Computed values

compound; system; functional; remark; normal component of the electric field within the film (negative if directed against the polarisation) [MV/cm]
short-circuited Mo(110)/Hf0.5Zr0.5O2(001)/Mo(110) capacitor with a polar Pca2_1 film; t = 8 cation layers, ordered alloy, bcc Mo strained to film, monodomain, abrupt interfaces, P = 0 for cubic fluorite, +1/2 H per outermost cation at top interface, P down (away from top); RPBE on r2SCAN+rVV10 geometries; not checked against measurements; 0.0
t-KNbO3(001) (space group P4mm) between Rh-terminated RhAl(001) electrodes in short circuit; 16 cation planes thick, ending in NbO2 below and KO above, CsCl-type RhAl strained to fit the film, abrupt single-domain model, polarized toward the top interface, reached by spontaneous reversal from the opposite polarity; RPBE on r2SCAN+rVV10 geometries; "not checked against measurements; the electrode is strained by up to 5.6%; sensitive to the k-mesh; carriers spilled into the film in r2SCAN+rVV10, so barriers and fields reflect a pinned band edge, not the interface"; -0.5
a shorted capacitor of polar (Pca21) Hf0.5Zr0.5O2 (111) between Pt(111) electrodes; 6 cation planes thick, ordered alloy, fcc Pt strained to fit the film, abrupt single-domain model, polarization counted from cubic fluorite, with Si in place of all the outermost cations at its top interface, polarized toward the top interface; r2SCAN+rVV10; "not checked against measurements; an electrode reconstructed; rough, as the potential in the film isn't linear"; -2.6
short-circuited W(110)/ZrO2(001)/W(110) capacitor with a polar Pca2_1 film; 8 cation planes thick, bcc W strained to fit the film, abrupt single-domain model, polarization counted from cubic fluorite, with 1/2 H added for each outermost cation at its top interface, polarized toward the top interface; PBEsol on r2SCAN+rVV10 geometries; not checked against measurements; 0.8
short-circuited W(110)/Hf0.5Zr0.5O2(001)/W(110) capacitor with a polar Pca2_1 film; 8-cation-layer monodomain film, cation-ordered, sharp interfaces, bcc W electrodes strained to the film lattice, 1/2 excess H per terminal cation at the top interface, P referenced to cubic fluorite and directed toward the top electrode; RPBE on r2SCAN+rVV10 geometries; not checked against measurements; 1.7
a shorted capacitor of polar (Pca21) Hf0.5Zr0.5O2 (001) between Ti-ended TiN(111) electrodes; 8 cation planes thick, ordered alloy, rock-salt TiN strained to fit the film, abrupt single-domain model, polarization counted from cubic fluorite, with Ta in place of all the outermost cations and 1/2 O added for each outermost cation at its top interface, polarized toward the top interface; PBEsol on r2SCAN+rVV10 geometries; not checked against measurements; 1.2
short-circuited Pt(111)/wurtzite Al0.67Sc0.33N(0001)/Pt(111) capacitor; film 8 cation layers thick, zigzag-chain ordering of the rarer cation, fcc Pt coherently strained to the film, abrupt monodomain model, full Ga substitution of the outermost cation plane at the top interface, P pointing toward the bottom interface; LDA on r2SCAN+rVV10 geometries; not checked against measurements; 3.0
a shorted capacitor of polar (Pca21) ZrO2 (001) between Ti-ended TiN(111) electrodes; 8 cation planes thick, rock-salt TiN strained to fit the film, abrupt single-domain model, polarization counted from cubic fluorite, with 1/2 O added for each outermost cation at its top interface, polarized away from the top interface; r2SCAN+rVV10; "not checked against measurements; a band edge is near the Fermi level in r2SCAN+rVV10, so carriers may spill into the film"; -1.9